## glassy InGaZnO<sub>4</sub>, In atom (bonded to 5 O; 3.83 Å from the defect) at interstitial H (charge +1; as a hydroxyl; nearest metals In at 2.4 Å, In at 2.6 Å, Ga at 2.9 Å, In at 3.0 Å and Ga at 3.1 Å)
r²SCAN results
remark: such values missed their lab check, which had only other elements; a learned potential made the glass
quadrupole coupling C_Q of ¹¹⁵In: 190 MHz
field-gradient asymmetry η: 0.30